First-principles data

orthorhombic perovskite SrSnO₃ (Pnma) | r2SCAN shifted to the HSE06 gap | real part of the refractive index for E ∥ a at 589 nm 1.96 | nb(589 nm) 1.96 | refractive index for 589 nm light polarised parallel to the c-axis 1.97
MoSe4Br (P-1) | r2SCAN+rVV10 shifted to the HSE06 gap | refractive index at 589 nm in a direction 8° from the b axis 3.17 | real part of the refractive index for E ∥ a at 589 nm 3.68 | refractive index at 589 nm normal to the ab plane 4.20
monoclinic NaBiSn₂Br₈ (P2/m) | r2SCAN shifted to the HSE06 gap with spin–orbit coupling | nb(589 nm) 2.59 | real part of the refractive index at 589 nm with the electric field 23° off the a axis 3.02 | refractive index n for 589 nm light polarised at 22° to the c axis 3.14
trigonal Ba₃NiOs₂O₉ (P-3m1) | r2SCAN+U shifted to the HSE06 gap | n(E ⊥ c) at 589 nm 2.84 | refractive index for 589 nm light polarised parallel to the c-axis 2.80
tetragonal Cs₂TiI₂Cl₄ (I4/mmm) | r2SCAN+rVV10 shifted to the HSE06 gap | n(E ⊥ c) at 589 nm 2.15 | refractive index for 589 nm light polarised parallel to the c-axis 2.45
LaIn3S6 (P21/m) | r2SCAN shifted to the HSE06 gap | refractive index n for 589 nm light polarised at 52° to the c axis 2.92 | nb(589 nm) 2.98 | real part of the refractive index at 589 nm with the electric field 29° off the a axis 3.10
trigonal KPtAgH₆ (P312) | r2SCAN shifted to the HSE06 gap | n(E ⊥ c) at 589 nm 2.15 | refractive index for 589 nm light polarised parallel to the c-axis 1.86
monoclinic PtAl₂Br₈ (C2/m) | r2SCAN+rVV10 shifted to the HSE06 gap | refractive index n for 589 nm light polarised at 30° to the c axis 1.82 | nb(589 nm) 1.93 | real part of the refractive index at 589 nm with the electric field 36° off the a axis 2.05
triclinic K₂InVF₆ (P-1) | r2SCAN+U shifted to the HSE06 gap | refractive index at 589 nm in a direction 53° from the b axis 1.60 | real part of the refractive index at 589 nm with the electric field 39° off the a axis 1.63 | refractive index n for 589 nm light polarised at 34° to the c axis 1.63
tetragonal BiCoIrO₆ (P4₂nm) | r2SCAN+U shifted to the HSE06 gap | n(E ⊥ c) at 589 nm 2.87 | refractive index for 589 nm light polarised parallel to the c-axis 3.74
rhombohedral Na₄Ce₃PuS₈ (R-3m) | r2SCAN shifted to the HSE06 gap | n(E ⊥ c) at 589 nm 2.19 | refractive index for 589 nm light polarised parallel to the c-axis 2.02
rhombohedral Li₂SeI₆ (R-3) | r2SCAN shifted to the HSE06 gap with spin–orbit coupling | n(E ⊥ c) at 589 nm 4.24 | refractive index for 589 nm light polarised parallel to the c-axis 4.09